[LAK on r2SCAN geometries] a-InGaZnO₄ model prepared by cooling at 270 K/ps, O atom (bonded to 1 In and 2 Ga; 3.33 Å from the defect) at an O vacancy holding one H (charge +1; as H on metal; the missing O was bonded to 1 In and 3 Zn; nearest metals Zn at 1.9 Å, Zn at 2.3 Å, In at 2.6 Å, Zn at 2.9 Å and Ga at 3.2 Å) (remark: such values missed their lab check; a learned potential made the glass; includes a lasting rearrangement of the glass): quadrupole coupling C_Q of ¹⁷O = 4.58 MHz